Crystal & Symmetry & Case & Method & Remark & γ$_{surf}$ [J m⁻²] \\
\hline
ordered Ca$_{2}$NCl$_{0.5}$I$_{0.5}$ & R$\bar{3}$m, #166 & (11$\bar{2}$0) surface plane, thickness t = 5.5 Å & r2SCAN+SOC & doubtful: it includes the strain energy of another functional's geometry & 0.90 \\